Computed values

At the r²SCAN level, ClKO3 in R3m (lattice parameters set to KO3Br values) shows a hole effective mass (harmonic mean over directions) of 5.168 m₀.
According to DFT-LDA, MgTiO3 (magnesium titanate) in P4mm (under 10 GPa pressure) (remark: doubtful) has a hole effective mass (harmonic mean over directions) of 1.415 m₀.
At the GGA-PBEsol level, a sheet of WS2 (-0.5% biaxial strain in its plane) shows a hole effective mass (harmonic mean over directions) of 0.417 m₀, a strain energy per atom of 0.925 meV per atom and an average in-plane stress σ_2D (+ tensile, − compressive) of -0.946 N/m.
According to optB88-vdW, GeHfN8Si4 in R3m (ε_biax = -2% in the (10-10) plane) has a hole effective mass (harmonic mean over directions) of 0.746 m₀.
At the PBEsol+SOC level, AlB2P2Sb in P3m1 shows a hole effective mass (harmonic mean over directions) of 0.282 m₀.
According to GGA-PBEsol, ordered Ga0.25Al0.75N in Cm has a hole effective mass (harmonic mean over directions) of 0.687 m₀.
According to GGA-PBE, a free-standing 2D crystal of BiS6Sb3 (uniaxially strained in-plane by +2%, normal to a shortest lattice vector) has a hole effective mass (harmonic mean over directions) of 5.186 m₀, a strain energy per atom of 0.143 meV per atom and a 2D uniaxial stress σ (positive in tension) of 0.099 N/m.
At the GGA-PBE level, ordered Ga0.5Al0.5N in P3m1 (-3% (0001) biaxial strain, out-of-plane dimension fixed) shows a hole effective mass (harmonic mean over directions) of 0.685 m₀, a strain energy per atom of 31.65 meV per atom and a mean in-plane stress (negative in compression) of -15.94 GPa.
According to DFT-LDA, cubic sodium tantalate (remark: doubtful) has a hole effective mass (harmonic mean over directions) of 1.611 m₀.
According to r2SCAN+rVV10, ordered W0.25Mo0.75Te2 in Imm2 (ε_biax = +1% in the (010) plane) has a hole effective mass (harmonic mean over directions) of 1.252 m₀.
According to DFT-LDA, ScGa2AlN4 in Cm has a hole effective mass (harmonic mean over directions) of 0.430 m₀.
According to r2SCAN+rVV10, In2Ga2SeTe3 in Fmm2 has a hole effective mass (harmonic mean over directions) of 0.335 m₀.
At the GLLB-SC level, CdO2Pb in P4mm (under 3 GPa pressure) shows a hole effective mass (harmonic mean over directions) of 0.533 m₀.
According to GGA-PBE, PbSSeZn in P3m1 (under 2 GPa pressure) has a hole effective mass (harmonic mean over directions) of 0.733 m₀.
At the PBE+D3 level, GeMg2N4Si in Pc shows a hole effective mass (harmonic mean over directions) of 1.671 m₀.
At the GGA-PBE level, S2SeSn5Te2 in I4mm (lattice parameters set to Pb5S2SeTe2 values) shows a hole effective mass (harmonic mean over directions) of 0.440 m₀.
At the GGA-PBEsol level, BaBiNaO6Zr in F-43m (ε_biax = +1% in the (001) plane) (remark: doubtful) shows a hole effective mass (harmonic mean over directions) of 1.460 m₀.
According to r²SCAN, BaHfO6Sc2 in R32 (remark: doubtful) has a hole effective mass (harmonic mean over directions) of 0.997 m₀.
At the GFN1-xTB (tight binding) level, SnGeC14 in P-4m2 shows a hole effective mass (harmonic mean over directions) of 0.513 m₀, a Voigt–Reuss–Hill shear modulus of 227.9 GPa, a VRH Young's modulus of 567.4 GPa, a stiffness matrix element C11 of 704.0 GPa and a stiffness matrix element C12 of 158.2 GPa.
According to WC, SiO2 (silica) in I-4m2 (ε_biax = +0.75% in the (100) plane) (remark: doubtful) has a hole effective mass (harmonic mean over directions) of 2.041 m₀.
According to GGA-PBEsol, InN4Sc2Y in Pmmm (ε_biax = +2% in the (100) plane) has a hole effective mass (harmonic mean over directions) of 0.548 m₀, a strain energy per atom of 11.90 meV per atom and a mean in-plane stress (negative in compression) of 7.696 GPa.
At the GGA-PBEsol level, C4HfSi3 in P3m1 shows a hole effective mass (harmonic mean over directions) of 0.378 m₀.
At the GGA-PBEsol level, BaO6SrTiZr in Pmm2 (uniaxial strain ∥ [001]: -2.4%) (remark: doubtful: the result may have an error that comes from the set-up or the analysis) shows a hole effective mass (harmonic mean over directions) of 1.233 m₀.
According to GGA-PBE, spinel CdIn2O4 in Fd-3m (+2.25% biaxial strain in the (110) plane) (remark: doubtful) has a hole effective mass (harmonic mean over directions) of 2.243 m₀.
At the r²SCAN level, Li2YInO4 in I-4m2 shows a hole effective mass (harmonic mean over directions) of 0.846 m₀.
According to GGA-PBE, Au7O4Tl in C2/m has a hole effective mass (harmonic mean over directions) of 0.428 m₀.
According to GGA-PBEsol, AlGa2O6Sc in R3 (remark: doubtful) has a hole effective mass (harmonic mean over directions) of 1.832 m₀.
According to AM05, AlAs6In5 in P-4m2 (under 6 GPa pressure) has a hole effective mass (harmonic mean over directions) of 0.085 m₀.
At the RPBE level, PbTe2Zn in R3m shows a hole effective mass (harmonic mean over directions) of 0.437 m₀.
At the GLLB-SC level, Se4SnZr in I-4 (ε_biax = +2% in the (001) plane) shows a hole effective mass (harmonic mean over directions) of 0.963 m₀.
According to DFT-LDA, Al3AsGaP3 in R3m (uniaxial strain ∥ [0001]: +2.4%) has a hole effective mass (harmonic mean over directions) of 0.289 m₀, a strain energy per atom of 5.375 meV per atom and a uniaxial stress (tension positive) of 3.539 GPa.
At the rev-vdW-DF2 level, Ca3SnI8 in P3m1 (+0.5% biaxial strain in the (0001) plane) (remark: doubtful) shows a hole effective mass (harmonic mean over directions) of 2.644 m₀.